Computed values

Task: estimate the HSE06, as a correction to r2SCAN result for the (110) surface of Cs2MgO2 [Ibam].
Answer: IP (HSE06, most stable facet) 2.23 eV and HSE06 electron affinity -1.05 eV

Task: estimate the an optimally tuned hybrid (PBE-based) result for Sc2Se3 [Fddd].
Answer: tuned fraction of short-range exact exchange 34.1 % and quadratic spread of the Wannier function used to tune the functional 2.53 Å²

Task: estimate the HSE06 with spin-orbit coupling result for chalcopyrite BeSiAs2.
Answer: calculated bandgap energy 1.56 eV

Q: What does r2SCAN meta-GGA give for the mercury cadmium zinc sulfide Hg2CdZnS4 [I-42m]?
A: The theoretical density is 6.10 g/cm^3, the formation energy ΔE_cp relative to the most competing phases is 24 meV per atom and the cohesive energy E_c is 2.45 eV atom⁻¹.

Q: What does r2SCAN+U give for AuMn2LaTe2O12 [P-1]?
A: The incompressibility is 70 GPa.

Task: estimate the r2SCAN meta-GGA result for SnZn19CuGe19N40 [P1].
Answer: E_form -0.29 eV atom⁻¹

Q: What does r2SCAN meta-GGA give for PbGeO4 [I41/a]?
A: The theoretical density is 8.42 g/cm^3 and the cohesive energy E_c is 4.34 eV atom⁻¹.

Q: What does r2SCAN meta-GGA give for the vanadium rhenium silicide VReSi4 [P21/m]?
A: The V/N is 13.4 Å³ per atom.